DFT results

crystal	symmetry	theory	εs
Na2Li2Zn2SeS3	Cm	r²SCAN	9
ordered ZnS0.6Se0.4	C2	PBEsol	10